Calculated properties

## dimerized Si(100) (2×1) with one Si-Cl bond on every dimer atom vs. a-SiO2 with [OH] = 4.1 nm⁻², initial uptake of GeH4 with no inhibitor, precursor at 10 Pa
transition-state theory on HSE06-D3(BJ)//r2SCAN+rVV10 (no better than guessing on published processes) results
remark: r2SCAN+rVV10 missed its lab check on sticking probabilities; first steps on ideal surfaces, not a film's selectivity; one patch of a glass that a learned potential made; the limits are for a further step that takes 1 s or no time; the reference surface relaxed to a lower form; the slab has a lower form; this approach missed its lab check on selectivity; uptake on Cl-terminated Si is rough
log10 relative uptake rate (Cl-terminated Si vs. SiO2, 400 °C, lower limit): -4.3
log10 relative uptake rate (Cl-terminated Si vs. SiO2, 500 °C, lower limit): -5.4
log10 relative uptake rate (Cl-terminated Si vs. SiO2, 600 °C, lower limit): -6.2
upper bound on log₁₀[r_uptake(Cl-terminated Si)/r_uptake(SiO2)] at T = 400 °C: 0.4
upper bound on log₁₀[r_uptake(Cl-terminated Si)/r_uptake(SiO2)] at T = 500 °C: 0.5
upper bound on log₁₀[r_uptake(Cl-terminated Si)/r_uptake(SiO2)] at T = 600 °C: 0.5